compound & case & functional & remark & ΔG of reaction at 25 °C, 1 bar per gas [eV] & ΔG of reaction at 400 °C, 1 bar per gas [eV] & ΔG of reaction at 900 °C, 1 bar per gas [eV] \\
\hline
porous organosilicate glass (SiCOH) with a CH3:Si ratio of 2:3 (Si$_{27}$C$_{18}$O$_{45}$H$_{54}$ model) & reaction Si-O + H2 → Si-H + H-O of one molecule with one Si-O bond, representative scissile bond of 1.62 Å, attacked Si center bearing 3 O and 1 C, departing O 2-fold coordinated by Si with a bond angle of 139° & r2SCAN+rVV10 & this method missed its lab check on reaction energies; the glass is a bond-switching model & 1.82 & 2.27 & 2.88 \\